DFT results

Within ωB97M-V//ωB97X-D3(BJ), the gas-phase dissociation VCl3(NEt2)⁻ → VCl2(NEt2)⁻ + Cl (remark: not checked against measurements) is found to have an energy of dissociation at 0 K of 4.38 eV. Within DD-r2SCAN, Al on Si's site next to Al on Si's site in Si2N2O [Cmc21] (in its lowest form at each charge) (remark: not checked against measurements) is found to have an acceptor level (0/1-) above Ev of 1.60 eV, a pressure coefficient of ε(0/-1) − EV of 11 meV/GPa and a linear pressure coefficient of E_CBM − ε(0/-1) of 52 meV/GPa. Within harmonic transition-state theory on r2SCAN+rVV10//rev-vdW-DF2, the bond scission of adsorbed OOH that gives OH* and O* on platinum (111) (remark: the same calculation in rev-vdW-DF2 missed its lab check on barriers; no saddle was found on the path) is found to have a log10 k_fwd (s⁻¹) at 200 °C of 13.0, a log10 k_fwd (s⁻¹) at 300 °C of 13.1, a log10 k_fwd (s⁻¹) at 400 °C of 13.1 and a log10 kb (s⁻¹ per site, unit coverages) at 300 °C of -4.8. Within r2SCAN+rVV10, the reaction H2S(g) → SH* + H* (dissociative adsorption; SH goes to the Ga atom and H to the P atom) at two bonded surface atoms (bare Ga and bare P) on bare GaP(110) (1.25 nm² cell) (remark: not checked against measurements) is found to have an adsorption energy prior to reaction (negative values indicate binding) of -0.96 eV and a reaction energy ΔE (separated reactants → product) of -1.25 eV. Within DD-PBE0 on r2SCAN+rVV10 geometries, perovskite CaTiO3 with 2 Na for Ca and 2 Ta for Ti in 8 formula units (one quasi-random cell, stress-free, space group P1) (remark: not checked against measurements) is found to have a computed band gap Eg of 4.09 eV. a gallium adatom on iridium (100) was studied in r2SCAN+rVV10, where its adatom–Ir bond length (shortest) at the most stable site equals 2.51 Å, its Δz from the clean surface's topmost atom, at the most stable binding site equals 1.60 Å, its Bader charge at the preferred adsorption site equals 0.54 e and its abs(ms) of the adatom from Hirshfeld partitioning, lowest-energy adsorption site equals 0.00 Bohr magnetons. NH2/H-terminated GaN(10-10) (NH2 on every top Ga, H on every top N) with 2.0 HF nm⁻² adsorbed (0.99 nm² cell) was studied in rev-vdW-DF2//r2SCAN+rVV10, where its ΔE_vac vs. the unmodified surface (referenced to the potential deep in the slab) equals 0.23 eV. The reaction CH3* + H* → CH4(g) (recombinative desorption) at the two atoms of one dimer (Ge-CH3 and Sn-H) on otherwise hydrogen-terminated Ge(001) 2x1 surface (2.56 nm² cell) was studied in transition-state theory on HSE06-D3(BJ)//r2SCAN+rVV10 (remark: r2SCAN+rVV10 missed its lab check on barriers; the surface rearranged as it relaxed), where its log10 of the rate constant in s⁻¹ at 300 °C equals -4.7, its log10 of the rate constant in s⁻¹ at 400 °C equals -2.0 and its log10 of the rate constant in s⁻¹ at 500 °C equals 0.0. Within PBEsol on HSE06 geometries, the (Hf_Al–Hf_Al) defect complex in alpha-Al2O3 (charge +1, spin 1/2, about D3 symmetry, nucleus: O with 4 Al at 1.81 to 1.98 Å, 4.49 Å from the atom with the most spin, mean of 6 alike) is found to have an isotropic ¹⁷O HFCC of -1.42 MHz, a ¹⁷O dipolar hyperfine coupling T (A∥ = a_iso + 2T) of -0.27 MHz, a ¹⁷O quadrupole coupling constant of 2.40 MHz and a Voronoi spin population of the atom of 0.002 electrons. An As_Se center in ZnSe (net spin 0 μB at charge +1 and 1 μB at charge 0) was studied in DD-r2SCAN (remark: one vibration describes it poorly; from an extrapolated curve; such barriers missed their lab check, and real ones can be far lower), where its electron capture barrier Eb (classical, CCD, initial charge state q = +1) equals 0.00 eV and its classical barrier for hole capture at charge state 0 (configuration-coordinate diagram) equals 0.09 eV. Within RPBE on r2SCAN geometries, Ag migration by the vacancy mechanism in MoP [P-6m2] (on Mo's site, paired with a vacancy of Mo) (remark: not checked against measurements; a structure wasn't relaxed in its final electronic state; activation energies built on it missed their lab check) is found to have an Em in the (001) plane of 3.75 eV, an upper limit on the migration energy for diffusion in all three dimensions of 5.14 eV and an E_saddle,max (solute hops) − E_min (solute–vacancy pair) of 0.57 eV. A C atom (in a molecule with no bond to the surface; bonded to N and 2 C; C-N 1.35 Å, C-C 1.40 to 1.41 Å) of intact adsorbed benzotriazole on α-cristobalite SiO2 (101) with a trimethylsiloxy grafting density of 2.4 nm⁻² and a surface OH density of 2.4 nm⁻² (coverage 0.61 per nm²) was studied in r2SCAN+rVV10 (remark: one of several forms of this termination), where its Δz above the uppermost heavy atom of the adsorbate-free surface equals -0.3 Å. Within HSE06 on r2SCAN geometries, an O atom (bonded to 1 In and 3 Zn at 1.90 to 2.18 Å) in a-In-Zn-O (cation ratio In:Zn = 2:1) (defect-free, quenched sample 4) (remark: such values missed their lab check; a learned potential made the glass) is found to have a ¹⁷O quadrupolar coupling constant C_Q of 1.82 MHz. Within HSE06, the (P_Si–V_Si) defect complex in 4H-SiC [P63mc] (on the hexagonal site of Si and the quasi-cubic site of Si, net spin 1 μB at charge -2 and 0 μB at charge -3) (remark: such values missed their lab check) is found to have a lattice relaxation energy in charge state -2, starting from the relaxed structure of charge state -3 of 0.37 eV, a Huang–Rhys S of the final charge state -2 after a vertical transition at the geometry of charge state -3 of 4.8, an energy of the effective phonon mode at charge -2, 1D configuration coordinate for the -2/-3 transition of 67 meV, a lattice relaxation energy in charge state -3, starting from the relaxed structure of charge state -2 of 0.40 eV, a Huang–Rhys S of the final charge state -3 after a vertical transition at the geometry of charge state -2 of 5.1 and an energy of the effective phonon mode at charge -3, 1D configuration coordinate for the -2/-3 transition of 73 meV. The band of the umbrella of CH3 bonded to N (mixed with the antisymmetric deformation of CH3 bonded to N; 9 modes per cell) at the reacting site after the step Hf(NMe2)4 → Hf(NMe2)3* + NMe2* on pristine Al(111) (1.1 nm² cell) was studied in r2SCAN+rVV10 (remark: not checked against measurements; the product may have lower forms), where its IR intensity per cell from the dynamic dipole normal to the surface equals 3.7 km/mol. the gas-phase dissociation SbCl2(OtBu)⁺ → SbCl2 + OtBu⁺ (rearranged) was studied in ωB97M-V//ωB97X-D3(BJ) (remark: not checked against measurements; the ion is at best metastable), where its energy of dissociation at 0 K equals -0.45 eV. Cl interstitial migration in ZrB2 [P6/mmm] (in the fastest direction, along [001], under 1 bar each of HCl and H2, as if the solution stayed dilute and no compound formed) was studied in RPBE + harmonic transition-state theory on rescaled r2SCAN geometries and vibrations (remark: not checked against measurements), where its log10 permeability in atoms/(m·s) at 100 °C equals -159.3, its log10 permeability in atoms/(m·s) at 400 °C equals -80.6 and its log10 permeability in atoms/(m·s) at 800 °C equals -44.1. Within r2SCAN+rVV10, the band of the bend of OH bonded to two Hf (mixed with the rock of CH3 bonded to Si; the lower in wavenumber of 2 such; 2 modes per cell) at the reacting site after the step O-H* + SiMe3(NMe2) → O-SiMe3* + HNMe2 on amorphous HfO2 with 6.7 OH per nm² (1.2 nm² cell) (remark: one small patch, and a learned potential made the glass; the product may have lower forms) is found to have a weight of the assigned motion in the band of 73 %. Within rev-vdW-DF2, SiH3 adsorbed on Si-terminated tetragonal MoSi2(112) precovered with 3.6 (Cp) per nm² (1.65 nm² cell) (remark: the layer rearranges into a higher form than its reference, and a lower one may exist; the search may have missed a lower arrangement of the layer) is found to have a minimum Si-Si bond length between adsorbate and surface of 2.46 Å, a shortest interfacial Si–Mo bond, adsorbate Si to surface Mo of 2.50 Å, a shortest interfacial H–Si bond, adsorbate H to surface Si of 1.67 Å and a longest silicon-hydrogen bond length in the adsorbate of 1.74 Å. the aqueous reaction H3PO4 + In(OH)2(NHInF2(H2O))(H2O) → P(O)(OH)2(OInF2(H2O)) + In(OH)2(NH2)(H2O) (undissociated molecules at 1 mol/L in pure water, no explicit solvent) was studied in ωB97M-V/C-PCM//B3LYP-D4 (remark: checked against only a few measurements), where its Gibbs free energy of reaction at 25 °C equals -21.7 kJ/mol. the gas-phase protolysis GaH2F + H2 → GaH3 + HF was studied in PW6B95-D3(BJ)//ωB97X-D3(BJ), where its enthalpy of reaction at 298 K equals 93.1 kJ/mol. Within r2SCAN+rVV10 on r2SCAN geometries, a single Mn atom inserted into an amorphous SiN:H network with 20 at.% H (charge +2, Fermi level at mid-gap, mean over cells' lowest sites) (remark: not checked against measurements; the glass is a bond-switching model; the guest binds to a flaw of the glass in some cells) is found to have a solution energy referenced to bulk Mn of 1.54 eV and an E_sol vs. isolated Mn atom of -1.91 eV. Within PBEsol (partly with r2SCAN force constants) + T-matrix, a C_i center in AlN (charge +2) (remark: not checked against measurements; the defect's scattering is probably a little low; a charged defect's resonance can depend on the cell's size; from a small supercell, whose images affect the defect strongly) is found to have a first (lowest) phonon-scattering resonance frequency, from phase shifts, whether sharp or broad of 4.1 THz. Within r2SCAN ΔSCF, an O atom (bonded to 1 Ti at 2.01 Å and 2 Hf at 2.02 to 2.16 Å; 2.8 Å from the defect's centre; 2.2 Å into the amorphous HfO2 from the electrode's outer plane) at C on O's site (0.4 Å outside the electrode's outer plane) in a stack of amorphous HfO2 layer between (001)-oriented Ti3AlC electrodes (remark: atoms' shifts narrowly missed their lab check; one small model of the interface; includes a wider rearrangement of the stack; atoms move off their sites; the stack's own moments are left out; the oxide's binding energies are probably too high) is found to have an O 1s CEBE (zero at EF, scale calibrated to one measured line) of 530.83 eV.